Computed values

- HfTa3Nb4 in P4/mmm: PBEsol lattice constant a 4.662 Å, lattice constant c 6.623 Å, density 12.61 g/cm³, mean distance to the nearest neighbour 2.845 Å